crystal  space group  system  theory  substitution energy E_sub [eV]
Mo1 Nb1 S8 W2  P6̄m2  iron substituting for tungsten (Fe(W)), 1-in-6 replacement  PBE+D3(BJ)  2.73